First-principles data

Crystal	Space group	Method	Spectral position of the reflectivity minimum [nm]	dip reflectance [%]
Mg3Ag7Ga2	I4/mmm	r²SCAN	410	61
Ca2LaAu2	Pmmn	r²SCAN	720	61